DFT results

formula & symmetry & case & theory & remark & result \\
\hline
Mg4Cu2S5O & C2/m & - & PBEsol & - & average volume per atom 16.6 A^3/atom \\
SmB5C & P4mm & - & HSE06 & - & mean density of states in a window of roughly ±0.2 eV centred on EF 0.102 states/eV per atom; spin polarization near EF 6.16 %; maximum atom-resolved spin moment 5.635 μ_B \\
ordered Hf₀.₂₅Zr₀.₇₅CoPtIn & No. 215 & - & PBEsol & without LO-TO splitting & ω_max(Γ) 206 cm^-1 \\
Ta₂Se₅ & No. 59 & under biaxial strain of -3% in the (001) plane, other dimensions fixed & PET-MAD-S 1.6+D3(BJ) (machine-learned potential) & - & strain energy Es 15.45 meV/atom; mean in-plane stress (negative in compression) -2.656 GPa \\